First-principles data

According to DFT-r2SCAN, SrNi4In (space group F-43m) has a log moment slope with log volume of 2.39 and a hydrostatic bulk modulus of 113 GPa. According to r2SCAN shifted to the HSE06 gap, V2O5 (space group Pbam) has a computed onset above band gap of 0.49 eV, an onset of direct absorption at 10 per μm of 3.20 eV, a direct absorption at 589 nm of 0.00 per μm and an efficiency of an ideal solar cell 0.5 μm thick by direct absorption of 3.1 %. According to DFT-r2SCAN, Sc2MgAg3 (space group P4/mmm) has a reflectance (450 nm) of 46 %, a reflectance (550 nm) of 52 %, a reflectance (633 nm) of 54 % and a reflectance (650 nm) of 55 %. At the DFT-r2SCAN level, La2RhPd3Ga4 (space group P-4m2) shows an elastic constant (C11) of 149 GPa, an elastic constant (C12) of 81.4 GPa, an elastic constant (C13) of 104 GPa, an elastic constant (C33) of 136 GPa, an elastic constant (C44) of 37.3 GPa and an elastic constant (C66) of 15.0 GPa.